DFT results

According to RPBE+D3, LuGaO3 in #156 has a volume of 13.0 Å3/atom. According to SevenNet-0 (machine-learned potential), InNO3 in #160 (remark: doubtful: it relaxed to a cell whose proportions differ from the given one's by over 8%) has a Γ-point frequency of the computational cell's topmost phonon branch of 1293 cm^-1. According to r2SCAN, Nb3Co8Al in #160 has a total magnetic moment per atom of 0.95 μB/atom. At the PET-MAD-S 1.6+D3(BJ) (machine-learned potential) level, HgZnSeTe in R3m shows an elastic stiffness constant C44 of 16.45 GPa, a ν_VRH of 0.339, a v_L (polycrystal) of 3.200 km s⁻¹, an aggregate shear-wave velocity V_S of 1.581 km s⁻¹ and a θ_D^el of 173.2 K. According to PBE, TaMnRhAl in #216 (on the lattice of TaMnCoAl) has a ⟨d_NN⟩ of 2.572 Å and an average distance from the Rh site to its 8 nearest neighbors of 2.572 Å. According to PBE, ScGa2AlO6 in #146 has an elastic stiffness constant C33 of 298.6 GPa, an elastic stiffness constant C44 of 77.45 GPa, a ν_VRH of 0.302, a v_L (polycrystal) of 7.827 km s⁻¹, an aggregate shear-wave velocity V_S of 4.171 km s⁻¹ and a θ_D^el of 640.8 K. At the PBE level, KAu3S2 in C2/m (-0.75% biaxial strain in the (001) plane) shows a volume of 27.8 Å3/atom. At the PBEsol level, FePtPdNi in #160 shows a total magnetic moment per atom of 1.00 μB/atom. According to PBEsol, Ta5MoC6 in #12 (at 10 GPa) has a unit-cell edge length a of 16.11 Å, a cell length b of 3.103 Å, a lattice parameter c of 5.370 Å, a D_calc of 14.07 g/cm³, a ⟨d_NN⟩ of 2.187 Å and a shortest center-to-vertex distance in the Mo coordination polyhedron of 2.188 Å. At the LDA level, GaAl2As3 in #156 (+0.8% uniaxial strain along [1-100]) shows a hole effective mass (harmonic mean over directions) of 0.189 m₀, a strain energy of 0.498 meV/atom and a uniaxial stress (tension positive) of 0.899 GPa. At the PBEsol level, Sn2SiGeO8 in #82 shows an effective mass of electrons of 0.20 m₀. At the revTPSS level, NbW3 in #65 (+3% biaxial strain in the (001) plane) shows a computed band gap of 0.00 eV. In the lab, unstrained Si (diamond type, Fd-3m) shows a density of 2.33 g/cm³. In the lab, unstrained Si (δ, hP4, P63/mmc) shows a = 3.8, c = 6.28 Å (metastable, decompressed from β-Si). At the PBEsol level, hexagonal diamond elemental silicon in #194 (-1% uniaxial strain along [1-100]) shows a unit-cell edge length a of 3.800 Å, a lattice parameter c of 6.335 Å, a D_calc of 2.340 g/cm³, a ⟨d_NN⟩ of 2.338 Å, a shortest center-to-vertex distance in the Si coordination polyhedron of 2.338 Å and a largest Si–ligand distance in the first coordination shell of 2.365 Å. According to PBE, HfTiSi2 in #65 has a volume of 16.3 Å3/atom. At the revPBE level, FeCoB in #57 shows a total magnetic moment per atom of 1.06 μB/atom. As measured, PbSe (Fm-3m) has a shear modulus of 25.3 GPa (300 K, ultrasonic pulse-echo), a Young's modulus of 65.2 GPa (300 K, from measured sound speeds, ultrasonic pulse-echo), a C11 of 124 GPa (cubic), a C12 of 19.3 GPa (rock salt, 298 K), a C44 of 15.91 GPa (298 K) and a Poisson's ratio of 0.28. At the PET-MAD-S 1.6 (machine-learned potential) level, rock-salt lead(II) selenide shows a G_H of 22.01 GPa, a Young's modulus (Voigt–Reuss–Hill average) of 57.20 GPa, an elastic stiffness constant C11 of 111.7 GPa, an elastic stiffness constant C12 of 15.48 GPa, an elastic stiffness constant C44 of 12.24 GPa and a ν_VRH of 0.299.